{"formula": "the reaction CH2CHCHCH2* + O* → CH2CHCCH2* + OH* on Ru(10-15)", "xc": "optB88-vdW//rev-vdW-DF2", "remark": "not checked against measurements", "energy change of the surface reaction, each species adsorbed on its own [eV]": 0.80}